| crystal | space group | case | method | remark | result |
|---|---|---|---|---|---|
| molybdenum monocarbide | P-6m2 | tin impurity atoms dissolved, rich limits set by the pure elements or spontaneous vacancies, ignoring other compounds | RPBE on r2SCAN geometries | the same calculation in r2SCAN missed its lab check; this route is in doubt | Mo-rich equilibrium activation enthalpy of diffusion via V_Mo, with its most stable site as the zero of energy 8.14 eV; Mo-rich equilibrium activation enthalpy of diffusion via V_C, with its most stable site as the zero of energy 6.33 eV; C-rich equilibrium activation enthalpy of diffusion via V_Mo, with its most stable site as the zero of energy 7.78 eV; C-rich equilibrium activation enthalpy of diffusion via V_C, with its most stable site as the zero of energy 7.43 eV |
| AlMo3 | Pm-3n | potassium impurity atoms dissolved, rich limits set by the pure elements or spontaneous vacancies, ignoring other compounds | optB86b-vdW on r2SCAN geometries | the same calculation in r2SCAN missed its lab check | Mo-rich equilibrium activation enthalpy of diffusion via V_Mo, with its most stable site as the zero of energy 5.26 eV; Al-rich equilibrium activation enthalpy of diffusion via V_Mo, with its most stable site as the zero of energy 4.96 eV |
| dimolybdenum carbide | Pbcn | cadmium impurity atoms dissolved, rich limits set by the pure elements or spontaneous vacancies, ignoring other compounds | optB86b-vdW on r2SCAN geometries | the same calculation in r2SCAN missed its lab check | Mo-rich equilibrium activation enthalpy of diffusion via V_Mo, with its most stable site as the zero of energy 5.24 eV; C-rich equilibrium activation enthalpy of diffusion via V_Mo, with its most stable site as the zero of energy 4.96 eV |